Simulation summary

BaSr2O3 (space group Immm) | DFT-HSE06 | formation energy: -2.55 eV per atom
In₂SeBr₄ (space group I4/mmm, No. 139) | DFT-r2SCAN | formation energy: -0.56 eV per atom
In₇P₂As₃Sb₂ (space group R3m, No. 160) | PET-OMAD-S+D3(BJ) (machine-learned potential) | formation energy: -0.07 eV per atom
Si11C (space group P3m1) | DFT-PBEsol | formation energy: 0.17 eV per atom
Ga₆PAs₄Sb (space group Pmm2, No. 25) | DFT-r2SCAN | formation energy: -0.40 eV per atom
Ba₃SrCd₂Sb₄ (space group Cm, No. 8) | SCAN (remark: doubtful: it includes the strain energy of another functional's geometry) | formation energy: -1.00 eV per atom
VWCo2Sb2 (space group P-4m2) | TM | formation energy: 0.03 eV per atom
Nb3WCN2 (space group Imm2) | r2SCAN+SOC | formation energy: -0.77 eV per atom
MoWO₅ (space group Amm2, No. 38) | DFT-r2SCAN | formation energy: -2.14 eV per atom
Mg₂Zn₂SSe₃ (space group P3m1, No. 156) | DFT-HSE06 | formation energy: -1.14 eV per atom
Rb2Mg2SbBi (space group P4mm) | DFT-r2SCAN | formation energy: -0.67 eV per atom
Ge₄As₇N (space group R3, No. 146) | DFT-HSE06 | formation energy: 0.28 eV per atom